DFT results

Within MACE-MPA-0+D3(BJ) (machine-learned potential), alpha-germanium nitride (+2.4% uniaxial strain along [11-20]) is found to have a mean atomic volume of 12.7 Å3/atom.